First-principles data

r2SCAN meta-GGA gives an O atom (bonded to 1 In, 1 Ga and 1 Zn; 3.69 Å from the defect) at interstitial H (charge -1; as a hydroxyl; nearest metals Ga at 2.5 Å, Zn at 2.5 Å, In at 2.6 Å, In at 2.6 Å and Zn at 3.3 Å) in InGaZnO4 (amorphous, quench rate = 3 K/ps) (remark: not checked against measurements; a learned potential made the glass; it may ionize in a larger cell; metals trap two of the electrons, and in HSE06 such forms are almost never as stable as charge +1; without the cell's charged background, about 0.2 eV higher per unit of positive charge; with the core hole its sign may differ) an initial-state O 1s binding-energy shift (relative to its element's mean in the defect-free film) of -0.38 eV and an initial-state O 1s binding-energy shift (relative to the same atom without the defect) of 0.06 eV.